r²SCAN+U gives Sr2NiMnO6 (Fm-3m) an enthalpy of formation of -2.10 eV/atom.
PBEsol predicts that Li7Mg2Ga7O16 (P2/m) has an enthalpy of formation of -2.13 eV/atom.
r²SCAN gives Bi incorporated in Si(001) under As exposure with Δμ(As) = −0.06 eV a surface energy (E_surf) of 0.469 J m-2, a clearing potential Δμ_clear of -0.972 eV, a margin to a phase boundary of 0.91 eV and a segregation energy E_seg of -1.96 eV.
r2SCAN gives the (110) surface of YNi (Pm-3m) (no spin) a work function φ of 3.16 eV.